Calculated properties

Q: What does ωB97M-V//r²SCAN+rVV10 give for H2S adsorbed on α-quartz SiO2(0001) with 9.7 F per nm² (coverage 0.70 per nm², intact) (remark: not checked against measurements)?
A: The E_ads (negative for stable adsorption) is -0.22 eV.

Task: estimate the DD-RSH-CAM result for substitutional C on the Mo site (C(Mo)) in 2H-molybdenum(IV) telluride (remark: this charge state isn't settled).
Answer: shortest C–Mo separation, defect charge -1 1.96 Å, C displacement from the ideal lattice site, charge state -1 2.67 Å, shortest C–Te separation, defect charge -2 2.17 Å and C displacement from the ideal lattice site, charge state -2 0.87 Å

Q: What does RPBE//rev-vdW-DF2 give for Ti(CH2)(CH3)(ads) → Ti(CH3)(ads) + CH2(ads) on C49-TiSi2(021) (Si termination, a < c < b)?
A: The barrier height from the adsorbed reactant to the transition state is 0.76 eV.

Q: What does HSE06 ΔSCF on r²SCAN geometries give for a Zn atom (neighbours O at 1.99, 2.00, 2.06, 2.19 and 2.22 Å; nearest metal Zn at 2.76 Å) in In-Ga-Zn oxide (amorphous, 2:3:1 metal atomic ratio) (pristine, quenched model 2) (remark: not checked against measurements; a learned potential made the glass)?
A: The zinc 2p core-level binding energy minus its mean value in the film without defects is -0.06 eV.

Task: estimate the B2GP-PLYP-D3(BJ)//ωB97X-D3(BJ) result for the PtCl(CO)2 + Cl channel of gas-phase PtCl2(CO)2 dissociation (remark: not checked against measurements).
Answer: BDE(0 K) 3.35 eV

Task: estimate the DFT (PBEsol) result for a single Ru adatom on one layer of pseudomorphic Co on Cu(100) (remark: the adatom is metastable, as it's lower once it enters or rearranges the surface; the added element's arrangement is assumed).
Answer: shortest distance to an Co atom at the most stable adsorption site 2.34 Å, zad − z_top(clean) at the lowest-energy site 1.27 Å, QTAIM (Bader) charge at the minimum-energy site -0.23 e and absolute value of the Hirshfeld-projected spin moment on the adatom, most stable site 1.33 μ_B

Task: estimate the r2SCAN meta-GGA result for a substitutional B dopant neighboring a H interstitial defect (B(Ge)–H(i)) in germanium (at the measured lattice, charge 0, C3v symmetry, atom: the defect's H, with 1 B and 1 Ge as neighbours).
Answer: single-atom spring constant k_max along the stiffest direction with all other atoms clamped 12.8 eV/Å², on-site IFC (intermediate axis, other atoms fixed) 0.90 eV/Å², self-force constant along the softest principal axis with the rest of the lattice frozen 0.88 eV/Å² and harmonic zero-point energy difference (H minus D) 51 meV

Task: estimate the r²SCAN+rVV10 result for Mo_3/4H-SiC(0001) with each topmost Si atom capped by one H (putative ground state, reactive adsorption included) (remark: it reacts with the surface, and a lower structure may well be missing).
Answer: shortest Mo-Mo bond length in the cluster 2.27 Å, distance to the nearest surface H atom 1.88 Å, qB(cluster) 1.57 e, cluster net spin magnetic moment from Hirshfeld analysis 0.0 μ_B and energy to detach the cluster from the support with its shape held frozen (positive if bound) 5.80 eV

Task: estimate the HSE06 on r²SCAN geometries result for a Zn atom (bonded to 4 O at 1.86 to 2.09 Å) in a-InGaZnO4 (cooling rate 270 K/ps) (pristine, quenched model 7) (remark: such values missed their lab check; a learned potential made the glass).
Answer: ⁶⁷Zn quadrupole coupling C_Q (eQV_zz/h) -27.3 MHz

Task: estimate the r²SCAN+rVV10 result for a 2-atom Au cluster on monolayer WSe2 (lowest heaped or upright form).
Answer: shortest Au-Au bond length in the cluster 2.48 Å, distance to the nearest surface Se atom 2.40 Å, qB(cluster) -0.20 e, cluster net spin magnetic moment from Hirshfeld analysis 0.0 μ_B and energy to detach the cluster from the support with its shape held frozen (positive if bound) 1.41 eV

Task: estimate the DD-PBE0 on HSE06 geometries result for substitutional P on the O site (P(O)) in magnesia (charge +1, spin 1, about D3d symmetry, nucleus: O with 6 Mg at 2.09 to 2.12 Å, 3.04 Å from the atom with the most spin, mean of 6 alike).
Answer: isotropic hyperfine interaction with the oxygen-17 nucleus -1.60 MHz, ¹⁷O dipolar hyperfine coupling T (A∥ = a_iso + 2T) -1.47 MHz, electric quadrupole interaction constant eQV_zz/h of O-17 -0.76 MHz and Voronoi spin population of the atom 0.014 electrons

Task: estimate the ωB97X-D3(BJ) result for gaseous GaCl3(OH2)⁺ (doublet, cation of: aquatrichlorogallium).
Answer: highest chlorine atomic spin population (Hirshfeld) 0.50 and Hirshfeld spin population on the aqua ligand 0.0

Task: estimate the r²SCAN-D4/SMD//B3LYP-D4 result for phosphorus–oxygen bond rupture in a cluster model of P2O5–SiO2 glass, PO(OH)2-OSi(OH)3, on reaction with the HF2⁻ anion in aqueous media (3 additional explicit water molecules, 1 M etchant, associative mechanism) (remark: this method missed its lab check; the change with temperature is unreliable).
Answer: base-10 logarithm of the per-bond Eyring rate in s⁻¹ at 80 °C and an etchant concentration of 1 mol L⁻¹ -3.4

Q: What does DD-r²SCAN give for substitutional Ti on the Ga site (Ti(Ga)) in CuAu-type GaInAs2 (ordered alloy, ground-state structure in each charge state) (remark: not checked against measurements)?
A: The lowest eigenvalue of the elastic dipole tensor in charge state 0 (positive for lattice expansion) is 0.4 eV, the second-largest principal component of the elastic dipole tensor for charge state 0 (positive if the defect expands the lattice) is 3.0 eV and the elastic dipole tensor, max. principal value (q = 0, > 0 for expansion) is 3.0 eV.

Q: What does r²SCAN+rVV10 on r²SCAN geometries give for an extra Li atom in amorphous GeO2 (charge +1, mean over cells) (remark: not checked against measurements; a learned potential made the glass)?
A: The ΔE‡ for 10 Å migration from the lowest-energy site is 0.74 eV.

Task: estimate the r²SCAN+rVV10 result for a Si(100)-(2×1) slab with one H per dimer atom, after 5.1 HCl molecules per nm² are adsorbed (surface unit cell of 1.18 nm²) (remark: a rebuilt layer, which a real surface needn't reach; from a provisional projection).
Answer: ICOHP(H-Si), mean for added H bonded to 1 Si -6.06 eV and mean hydrogen–silicon bond order (ICOBI) for added hydrogen bound to 1 Si 0.93

Q: What does HSE06 on r²SCAN geometries give for an O atom (bonded to 1 In and 2 Ga at 1.82 to 2.25 Å) in amorphous indium gallium oxide with an atomic In:Ga ratio of 3:1 (pristine, quenched model 2) (remark: such values missed their lab check; a learned potential made the glass)?
A: The ¹⁷O QCC (C_Q) is 5.50 MHz.

Task: estimate the transition-state theory on HSE06-D3(BJ)//r²SCAN+rVV10 result for MoO2Cl2 adsorbed on a full inhibitor layer of butanethiol (bound by BuSH + OH* → C4H9S* + H2O; 4.1 per nm²), less one molecule per cell, on model native oxide of Mo: a-MoO3, 4.1 OH nm⁻² (1.46 nm² supercell, gas pressure 10 Pa) (remark: not checked against measurements; one patch of a glass that a learned potential made; with estimated vibrations).
Answer: base-10 logarithm of the equilibrium fractional coverage of the intact adsorbate at 400 °C, without reactions -5.8

Task: estimate the ωB97M-V//PBE0-D3(BJ) result for the gas-phase reaction ZrCl2(OiPr)2 → ZrCl(OiPr)2 + Cl (remark: not checked against measurements).
Answer: ΔH_diss(298 K) of the bond 499.1 kJ/mol, Gibbs energy change on reaction at 298 K and 1 bar 458 kJ/mol, Gibbs energy change on reaction at 500 K and 1 bar 429 kJ/mol and Gibbs energy change on reaction at 700 K and 1 bar 400 kJ/mol

Q: What does scalar-relativistic r²SCAN give for an isolated pair of neutral H and Mo atoms (lowest electronic state found, the interaction energy over the bare nuclei's repulsion) (remark: not checked against measurements)?
A: The Coulomb screening factor for atoms 0.6 Å apart is 0.0628, the Coulomb screening factor for atoms 0.7 Å apart is 0.0426, the Coulomb screening factor for atoms 0.8 Å apart is 0.0287, the Coulomb screening factor for atoms 0.9 Å apart is 0.0188, the Coulomb screening factor for atoms 1 Å apart is 0.0115 and the Coulomb screening factor for atoms 1.1 Å apart is 0.00600.

Q: What does B3LYP-D4/C-PCM give for the third transition state in the aqueous cleavage of the Si-N bond of Si(NH2)2F-NHSiH3 (a cluster model of silicon nitride) by water (helped by H2PO4⁻) (3 further explicit waters, etchant at 1 mol/L, associative path; at this point: H transfer)?
A: The Si–N distance to the leaving group is 1.721 Å and the imaginary frequency magnitude is 440 cm-1.

Task: estimate the scalar-relativistic LDA result for an isolated system of one neutral iron atom and one neutral ruthenium atom (energies in the center-of-mass system, classical scattering by the repulsive branch of the lowest state identified) (remark: not checked against measurements).
Answer: momentum-transfer cross section at 100 eV 3.55 Å², momentum-transfer cross section at 300 eV 2.34 Å², momentum-transfer cross section at 1000 eV 1.36 Å² and momentum-transfer cross section at 3000 eV 0.728 Å²

Task: estimate the harmonic transition-state theory on optB88-vdW//rev-vdW-DF2 result for SiCl2N(CH3)2* dissociation to N(CH3)2* and SiCl2* on the silicon-terminated hexagonal MoSi2(10-11) surface (remark: the same calculation in rev-vdW-DF2 missed its lab check on barriers; no saddle was found on the path).
Answer: log10 k_fwd (s⁻¹) at 200 °C 9.8, log10 k_fwd (s⁻¹) at 300 °C 10.6, log10 k_fwd (s⁻¹) at 400 °C 11.2 and log10 of the reverse reaction rate per site in s⁻¹ at unit coverages and 300 °C 8.1

Q: What does ωB97X-D3(BJ) give for the gas-phase reaction between OsO4 and H2 yielding the addition product OsH(O)3(OH)?
A: The Hirshfeld partial charge on the Os atom of the first reactant is 0.97 e, the r_H–H (reacting bond, reactant 2) is 0.76 Å and the Mayer bond order of the reactive hydrogen–hydrogen bond in reactant 2 is 1.00.